First-principles data

1. MgMoN2 in P63/mmc, +1% uniaxial strain along [0001]: DFT-PBEsol static permittivity 15.6
2. Ag2CdSiS4 in Pmn21: DFT-r2SCAN static permittivity 8.8
3. AlP in P42/mnm, -1.5% biaxial strain in the (100) plane: DFT-PBEsol static permittivity 10.4; vs observed: unstrained AlP (F-43m): static permittivity 9.83
4. Zn5S4Te in I-4: DFT-PBEsol static permittivity 9.8
5. Li₃PTeSe₃ in Cm: DFT-PBEsol static permittivity 10.0
6. K₄SeS₅ in Cm: DFT-PBEsol (remark: doubtful) static permittivity 8.5
7. SrCa2MgO4 in Cmmm: DFT-PBEsol static permittivity 17.3
8. Mg₄Se₃Te in Cm, +1% uniaxial strain along [010], other dimensions held: DFT-PBEsol static permittivity 7.7